Calculated properties

rev-vdW-DF2 predicts that the band of the O-H stretch of weakly hydrogen-bonded OH bonded to Si (one mode per cell) at the reacting site before the step O-Ru(C5H5)* + H2O + H2O → O-Ru(OH)* + CpH + H2O (earlier: RuCp2 binds at O-H and loses Cp as CpH) on Q³ α-cristobalite SiO2(101) surface (4.9 SiOH nm⁻²) (computational cell 1.6 nm² in area) has a mean bond distance of the stretching bonds of 0.982 Å.